First-principles data

- C1 N2 Tl2 [#2], neutral N-on-C antisite defect (site 2 of 2), supercell size: 30 atoms: r2SCAN meta-GGA average outward displacement of the defect's nearest neighbors -0.054 Å, maximum host-atom displacement Δr_max 0.345 Å
- YRuIn5 [P4/mmm], neutral Y vacancy, 28-atom cell, from the pure elements: r2SCAN meta-GGA E_f 2.80 eV
- Pt4 Sc5 Sn1 [#123]: r2SCAN meta-GGA a 3.282 Å, lattice parameter c 17.46 Å
- LaScPtNiZn4 [Amm2]: DFT (PBEsol) DOS within ~0.4 eV of E_F 0.521 states/eV per atom, mixing energy relative to La₂PtNiZn₄ and Sc₂PtNiZn₄ in the Amm2 structure 43.27 meV per atom
- Ba2Ru3O10 [P-1], neutral O vacancy (site 2 of 4), 30-atom cell: DFT (PBEsol) DOS within ~0.4 eV of E_F 0.561 states/eV per atom
- Ag2ZnIn [I4/mmm], (100) surface, 8.3 Å film: r2SCAN meta-GGA average distance from each atom to its closest neighbor 2.863 Å, separation of the film's two opposite outermost atomic planes 7.007 Å, shortest interatomic contact 2.823 Å
- Ca2 Pd3 Sb1 [#194]: r2SCAN+SOC DOS within ~0.4 eV of E_F 0.471 states/eV per atom
- ZrTi5C6 [P-3m1], V substituting for Ti (site 1 of 3), 5% V: r2SCAN meta-GGA a 3.106 Å, lattice parameter c 15.18 Å, average distance from the dopant site to its 6 nearest neighbors 2.141 Å, relative change in volume per atom -0.572 %